a-SiO$_{2}$ surface at a coverage of 4.1 OH/nm², band of the symmetric Hf-O stretch of OH bonded to Hf (mixed with the motion of the slab's own bonds; one mode per cell) at the reacting site before the step O-H* + O-Hf(OH)3* → (O)2Hf(OH)2* + H2O (earlier: HfCl4 binds at O-H and loses Cl as HCl, then H2O replaces the grafted group's Cl with OH, releasing HCl (three times)), cell area 1.5 nm²
functional: PBEsol
remark: not checked against measurements; one small patch, and a learned potential made the glass; less sure, as it couples to atoms that were held; rough, from few k-points
infrared intensity per cell, sum of the two in-plane polarizations: 34 km/mol

diffusive transport of phosphorus along the Σ3[1$\bar{1}$0](111) symmetric tilt GB in copper (fcc)
functional: r2SCAN
remark: this method missed its lab check
segregation energy relative to the most stable site in bulk Cu (negative = favourable): -0.03 eV

baddeleyite (ZrO$_{2}$), point defect Pt$_{Zr}$, charge -3, spin 1/2, about C1 symmetry, nucleus: O with 3 Zr at 2.10 to 2.19 Å and 1 Pt at 2.33 Å, 2.33 Å from the atom with the most spin
functional: r2SCAN on HSE06 geometries
remark: this charge is never the stable one; in a test radical the isotropic part was over 25% off the all-electron value
isotropic hyperfine interaction with the oxygen-17 nucleus: -90.2 MHz
¹⁷O anisotropic hfi parameter (A∥ − a)/2: -23.6 MHz

α-PbO$_{2}$ form of TiO$_{2}$ co-doped on the Ti sublattice with 1 B and 1 Ta per 16 formula units, lowest in energy of the arrangements tried, cell shape and volume relaxed, space group P1
functional: r2SCAN+rVV10
remark: not checked against measurements; the α-PbO2-type cell's phonons weren't tested
smallest of the lattice parameters a, b and c: 4.574 Å
intermediate unit-cell length: 4.882 Å
length of the longest cell axis: 5.494 Å
V/Z: 30.67 Å3
largest deviation of an atom from its ideal position: 1.14 Å

zinc at the coincidence-site-lattice interface between ruthenium (0001) and titanium (0001), one impurity atom per 1.01 nm², near-coincidence match of 16:13 surface cells, in-plane rotation 13.9°, misfit accommodated by straining the titanium 2.2% and 2.2%
functional: RPBE
remark: the same calculation in r2SCAN missed its lab check; an idealized interface, with no sites tried inside the Ti; the conductor would break within itself first
Rice-Wang strengthening energy per solute atom (positive = strengthening, negative = embrittling), solute remaining on the Ru surface: -0.74 eV

amorphous Ga-Zn oxide (Ga:Zn = 1:2), H atom (neighbours Ga at 1.55 Å (which has 3 O), Zn at 1.89 Å (3 O); nearest O at 2.32 and 2.70 Å; H at 2.15 Å) at an O vacancy holding two H (charge 0; as two H on metals; the missing O was bonded to 2 Ga and 1 Zn; nearest metals Zn at 1.7 Å, Ga at 2.3 Å, Ga at 2.3 Å, Zn at 3.4 Å and Ga at 3.4 Å)
functional: HSE06 on r2SCAN geometries
remark: such values missed their lab check, which had only other elements; a learned potential made the glass
²H C_Q: 0.081 MHz
EFG asymmetry parameter η: 0.30

amorphous indium gallium oxide with an atomic In:Ga ratio of 2:1, Ga atom (with a share of the trapped electrons; neighbours O at 1.86, 1.87 and 1.99 Å; nearest metal In at 2.64 Å; 4.09 Å from the defect) at interstitial H (charge -1; as a hydroxyl; nearest metals In at 2.5 Å, Ga at 2.6 Å, In at 2.6 Å, In at 2.7 Å and In at 3.3 Å)
functional: r2SCAN
remark: not checked against measurements; a learned potential made the glass; metals trap two of the electrons, and in HSE06 such forms are almost never as stable as charge +1; without the cell's charged background, about 0.2 eV higher per unit of positive charge; with the core hole its sign may differ
initial-state chemical shift of the Ga 1s binding energy from its mean in the defect-free film: -0.31 eV
initial-state Ga 1s core-level binding energy shift relative to the same atom in the defect-free structure: -0.13 eV

In$_{2}$O$_{3}$ [Ia$\bar{3}$, no. 206], bixbyite-type, [111] tensile loading, all other stress components relaxed
functional: r2SCAN
E$_{strain}$ at tensile strain ε = 1%: 0.7 meV/atom
E$_{strain}$ at tensile strain ε = 2.5%: 4.3 meV/atom
E$_{strain}$ at tensile strain ε = 5%: 16.5 meV/atom
E$_{strain}$ at tensile strain ε = 7.5%: 35.6 meV/atom
E$_{strain}$ at tensile strain ε = 10%: 60.0 meV/atom
E$_{strain}$ at tensile strain ε = 12.5%: 87.7 meV/atom